Simulation summary

## SrCuAsF (space group P4/nmm)
hybrid DFT (HSE06) results
calculated E_gap: 0.00 eV

## orthorhombic MnO₃Ti(100) surface (space group Pnma, orthorhombic), 10.6 Å thick layer
DFT (PBEsol) results
remark: not the ground state
surface energy per unit area: 0.97 J/m2

## triclinic In₇P₂Sb₅ (space group P1, triclinic)
hybrid DFT (HSE06) results
calculated largest Eg near the Fermi energy: 0.258 eV
calculated highest occupied to lowest unoccupied eigenvalue gap: 0.258 eV

## pyrite-type N₂Si, Au-on-Si substitution, 1/8 substitution
DFT (PBEsol) results
energy of substitution: 7.78 eV

## Si35C33O2 (space group P3), far pair
DFT (r2SCAN) results
remark: doubtful: the reference from which the result counts may be unsound
pair interaction energy E_int (negative values indicate attraction): 0.867 eV

## trigonal LaMnO₆Sb (space group P312, trigonal)
PBEsol+DMFT results
largest long-lived d-shell local moment in the paramagnetic state: 2.973 μ_B
maximum short-time (τ = 0) d-shell moment: 3.171 μ_B

## ZnTa2O6 (space group P42/mnm), Mn substituting for Ta, 1 in 8
DFT (r2SCAN) results
lattice parameter a: 4.716 Å
c lattice constant: 9.154 Å
mean dopant–neighbour distance over the 6 closest atoms: 1.915 Å
relative change in volume per atom: -1.857 %

## orthorhombic BCuSSe (space group I2₁2₁2₁, orthorhombic)
SOGGA results
calculated E_gap: 1.43 eV

## MoMnFeGa (space group F-43m), (110) surface, 8.2 Å film
DFT (PBEsol) results
WF: 4.81 eV

## monoclinic Pt₃Ti₂Zn(100) surface (space group C2/m, monoclinic), 12.3 Å thick layer
DFT (PBEsol) results
surface energy per unit area: 2.09 J/m2

## CoCu3 (space group C2/m), (010) surface, 3.7 Å film
DFT (r2SCAN) results
total magnetic moment per atom: 0.50 μB/atom

## rhombohedral Ni₅Pt₃(112̄0) surface (space group R3m, rhombohedral), 5.3 Å thick layer
MACE-MPA-0 (machine-learned potential) results
surface energy per unit area: 2.06 J/m2